DFT results

r2SCAN+rVV10 run on C10H13Cl3S2Se (P-1, #2) finished: electron density of states mass = 14 m_e, effective density of conduction states at 300 K = 1.3e+21 per cm³, distance to the next conduction band = 0.00 eV, hole mass = 22 m_e, hole density of states mass = 12 m_e, effective density of valence states at 300 K = 1e+21 per cm³